- Sn4CuNi2(0001) (No. 166), 8.6 Å thick: HSE12s density of states N(E) averaged over approximately EF ± 0.2 eV 0.526 states/eV per atom
- PtNi2Sn4 (R-3m), (10-11) surface, 10.7 Å film: HISS density of states N(E) averaged over approximately EF ± 0.2 eV 0.376 states/eV per atom
- Al3CuPd2La3 (No. 189): SOGGA density of states N(E) averaged over approximately EF ± 0.2 eV 0.589 states/eV per atom
- Hf2WGa2 (P4/mbm), (100) surface, 3.4 Å film: DFT (LDA) density of states N(E) averaged over approximately EF ± 0.2 eV 1.093 states/eV per atom
- AlCo2Ir(110) (No. 123), 7.4 Å thick: r2SCAN+rVV10 (remark: doubtful) density of states N(E) averaged over approximately EF ± 0.2 eV 0.696 states/eV per atom
- Co3Ru2 (No. 12): mBEEF density of states N(E) averaged over approximately EF ± 0.2 eV 0.871 states/eV per atom, spin polarization around the Fermi energy 13.96 %, highest spin magnetic moment among all atomic sites 1.887 μB
- CuSrBaGe, (11-20) slab, about 9 Å thick, orientation given in the ordered crystal's axes, with lithium in place of the outermost barium: DFT-PBEsol density of states N(E) averaged over approximately EF ± 0.2 eV 0.579 states/eV per atom, spin polarization around the Fermi energy 3.61 %, highest spin magnetic moment among all atomic sites 0.011 μB
- La6Ag2Zn (P-3m1), (10-10) surface, 14.1 Å film: DFT-PBEsol (remark: doubtful) density of states N(E) averaged over approximately EF ± 0.2 eV 1.178 states/eV per atom
- Al2HfSc4(0001) (No. 166), 21.8 Å thick: LDA (VWN) density of states N(E) averaged over approximately EF ± 0.2 eV 1.284 states/eV per atom
- Fe2MnGe(110) (No. 216), 4.0 Å thick: PBEsol+SOC density of states N(E) averaged over approximately EF ± 0.2 eV 0.818 states/eV per atom, highest spin magnetic moment among all atomic sites 2.970 μB, maximum absolute local orbital moment 0.054 μB
- Mo2NbSe4Te2 (No. 8), 2D sheet, layer number N = 1: N12 density of states N(E) averaged over approximately EF ± 0.2 eV 0.504 states/eV per atom
- TiGe(001) (No. 63), 5.5 Å thick: DFT-r2SCAN density of states N(E) averaged over approximately EF ± 0.2 eV 0.374 states/eV per atom
- FeSc5(100) (No. 12), 5.1 Å thick: DFT-HSE06 density of states N(E) averaged over approximately EF ± 0.2 eV 0.970 states/eV per atom
- PdFeSb4(010) (No. 14), 12.7 Å thick: r2SCAN+rVV10 (remark: doubtful: the cells may differ in a second way, such as a distortion that only some of them made, so their differences needn't come from the stated change) density of states N(E) averaged over approximately EF ± 0.2 eV 0.390 states/eV per atom
- Cu2Y2Mg(100) (No. 127), 11.4 Å thick: SCAN+rVV10 (remark: doubtful) density of states N(E) averaged over approximately EF ± 0.2 eV 0.781 states/eV per atom
- Nb4B2SnAs(11-20) (No. 187), 6.6 Å thick: SOGGA density of states N(E) averaged over approximately EF ± 0.2 eV 0.628 states/eV per atom
- CoPdGe2Si2 (R3m): SG4 density of states N(E) averaged over approximately EF ± 0.2 eV 0.256 states/eV per atom
- AlPt2MgCa, (100) slab, ~10 Å thick, outermost Al replaced by Zn: DFT-r2SCAN (remark: doubtful) density of states N(E) averaged over approximately EF ± 0.2 eV 0.393 states/eV per atom
- Ni3PdPt2 (No. 156): DFT-r2SCAN density of states N(E) averaged over approximately EF ± 0.2 eV 0.884 states/eV per atom, spin polarization around the Fermi energy -61.98 %, highest spin magnetic moment among all atomic sites 1.045 μB
- GaZnScCa(110) (No. 216), 4.9 Å thick: DFT-PBEsol density of states N(E) averaged over approximately EF ± 0.2 eV 0.730 states/eV per atom
- TiFeCuAl (F-43m), (110) surface, 12.4 Å film: DFT-r2SCAN density of states N(E) averaged over approximately EF ± 0.2 eV 0.782 states/eV per atom
- NbScGe(001) (No. 129), 22.1 Å thick: r2SCAN+SOC density of states N(E) averaged over approximately EF ± 0.2 eV 0.870 states/eV per atom
- Sc2Al3Ge2 (C2/m), (100) surface, 4.8 Å film: r2SCAN+SOC density of states N(E) averaged over approximately EF ± 0.2 eV 0.548 states/eV per atom
- PdMn2Sc3Ge3(010) (No. 38), 11.3 Å thick: DFT-PBEsol (remark: not the ground state) density of states N(E) averaged over approximately EF ± 0.2 eV 0.835 states/eV per atom, spin polarization around the Fermi energy -23.20 %, highest spin magnetic moment among all atomic sites 3.194 μB
- NiRhFeMo(100) (No. 119), 5.5 Å thick: DFT-PBEsol density of states N(E) averaged over approximately EF ± 0.2 eV 1.100 states/eV per atom, spin polarization around the Fermi energy -18.56 %, highest spin magnetic moment among all atomic sites 2.916 μB
- Mg2Pd3Sb, (11-20) film, about 9 Å thick (on the ordered crystal's own axes), with Cd for the outermost Mg: DFT-HSE06 density of states N(E) averaged over approximately EF ± 0.2 eV 0.266 states/eV per atom
- TiNi2Si3 (I4/mmm), (101) surface, 3.7 Å film: DFT-PBEsol density of states N(E) averaged over approximately EF ± 0.2 eV 0.558 states/eV per atom
- La2NiS (Cmcm): DFT-r2SCAN density of states N(E) averaged over approximately EF ± 0.2 eV 0.688 states/eV per atom
- Pd5Pt (No. 187): DFT-r2SCAN density of states N(E) averaged over approximately EF ± 0.2 eV 2.114 states/eV per atom
- Ag4Sn (I4/m), (101) surface, 3.5 Å film: DFT-HSE06 density of states N(E) averaged over approximately EF ± 0.2 eV 0.294 states/eV per atom
- Sr2MgPt2Sn3 (Cm), (010) surface, 11.1 Å film: vdW-DF3-opt1 density of states N(E) averaged over approximately EF ± 0.2 eV 0.466 states/eV per atom
- In4PdY5(110) (No. 123), 7.4 Å thick: DFT (LDA) density of states N(E) averaged over approximately EF ± 0.2 eV 0.995 states/eV per atom